Simulation summary

1. LaY₃O₈ [Cm]: PBEsol mean electron effective mass 0.63 m_e
2. KZn₂BS₃Cl₂ [R32]: r2SCAN+D3(BJ)-ATM mean electron effective mass 1.60 m_e